compound, space group, theory, volume per atom [Å³ per atom]
Ag1 Cu1 In2 Se2 Te2, P1, HISS, 28.9
LiCd2GaTe4, I-42m, SevenNet-0 (machine-learned potential), 33.6